{"formula": "the gas-phase dissociative electron attachment e⁻ + GeF4(PMe3) → GeF3(PMe3)⁻ (as loosely held pieces) + F", "xc": "PBE0-D3(BJ)//ωB97X-D3(BJ)", "remark": "not checked against measurements", "thermochemical threshold at 0 K [eV]": 1.96}
{"formula": "electron-impact ion-pair formation from gas-phase CoF2(OH) yielding CoF2⁺ and OH⁻", "xc": "PBE0-D3(BJ)//ωB97X-D3(BJ)", "remark": "not checked against measurements", "thermochemical threshold at 0 K [eV]": 11.56}
{"formula": "gas-phase ion-pair dissociation e⁻ + InCl2(AsH3) → InCl(AsH3)⁺ + Cl⁻ + e⁻", "xc": "ωB97M-V//ωB97X-D3(BJ)", "remark": "not checked against measurements", "thermochemical threshold at 0 K [eV]": 6.86}
{"formula": "the gas-phase dissociative ionization e⁻ + Cu(nacnac)(PH3) → Cu(nacnac) + PH3⁺ + 2 e⁻", "case": "nacnac: N,N'-dimethyl-2,4-pentanediiminato", "xc": "ωB97M-V//ωB97X-D3(BJ)", "remark": "not checked against measurements", "thermochemical threshold at 0 K [eV]": 10.88}
{"formula": "gas-phase electron-impact dissociative ionization e + ZrBr3 → ZrBr2⁺ + Br + 2e", "xc": "PBE0-D3(BJ)//ωB97X-D3(BJ)", "remark": "not checked against measurements", "thermochemical threshold at 0 K [eV]": 11.66}
{"formula": "gas-phase electron-impact dissociative ionization e + PtOBr → PtBr⁺ + O + 2e", "xc": "B2GP-PLYP-D3(BJ)//ωB97X-D3(BJ)", "remark": "not checked against measurements; a ground state's spin is unsure", "thermochemical threshold at 0 K [eV]": 13.14}
{"formula": "the gas-phase dissociative ionization e⁻ + BCl2(NCO) → BCl(NCO) + Cl⁺ + 2 e⁻", "xc": "B2GP-PLYP-D3(BJ)//ωB97X-D3(BJ)", "remark": "not checked against measurements", "thermochemical threshold at 0 K [eV]": 17.90}
{"formula": "gas-phase ion-pair formation e⁻ + ZnCl(OEt) → ZnCl⁻ + OEt⁺ (rearranged) + e⁻", "xc": "CCSD(T)//ωB97X-D3(BJ)", "remark": "not checked against measurements", "thermochemical threshold at 0 K [eV]": 7.90}
{"formula": "electron-impact ion-pair formation from gas-phase AlCl(OH) yielding AlCl⁺ and OH⁻", "xc": "PBE0-D3(BJ)//ωB97X-D3(BJ)", "remark": "not checked against measurements", "thermochemical threshold at 0 K [eV]": 10.95}
{"formula": "gas-phase dissociative ionization e⁻ + Ni(CO)2(py) → Ni(CO)(py) + CO⁺ + 2 e⁻", "case": "py: pyridine", "xc": "PBE0-D3(BJ)//ωB97X-D3(BJ)", "remark": "not checked against measurements", "thermochemical threshold at 0 K [eV]": 15.23}
{"formula": "dissociative attachment of a free electron to ReOF (gas phase, products ReF⁻ and O)", "xc": "CCSD(T)//ωB97X-D3(BJ)", "remark": "not checked against measurements; some of this molecule's thresholds have a large triples correction", "thermochemical threshold at 0 K [eV]": 5.31}
{"formula": "gas-phase ion-pair formation e⁻ + InMe2(NH2) → InMe(NH2)⁺ + CH3⁻ + e⁻", "xc": "B2GP-PLYP-D3(BJ)//ωB97X-D3(BJ)", "remark": "not checked against measurements", "thermochemical threshold at 0 K [eV]": 8.92}
{"formula": "gas-phase dissociative ionization e⁻ + Co(acac) → Co + acac⁺ (rearranged) + 2 e⁻", "case": "acac: acetylacetonato", "xc": "ωB97M-V//ωB97X-D3(BJ)", "remark": "not checked against measurements", "thermochemical threshold at 0 K [eV]": 12.18}
{"formula": "the gas-phase dissociative ionization e⁻ + ZrMeCl3 → ZrCl3⁺ + CH3 + 2 e⁻", "xc": "PBE0-D3(BJ)//ωB97X-D3(BJ)", "remark": "not checked against measurements", "thermochemical threshold at 0 K [eV]": 10.76}
{"formula": "gas-phase dissociative ionization e⁻ + Se(NMe2) → Se⁺ + NMe2 + 2 e⁻", "xc": "B2GP-PLYP-D3(BJ)//ωB97X-D3(BJ)", "remark": "not checked against measurements", "thermochemical threshold at 0 K [eV]": 12.12}
{"formula": "gas-phase electron-impact dissociative ionization e + RhOBr2 → RhOBr⁺ + Br + 2e", "xc": "ωB97M-V//ωB97X-D3(BJ)", "remark": "not checked against measurements; a ground state's spin is unsure", "thermochemical threshold at 0 K [eV]": 11.93}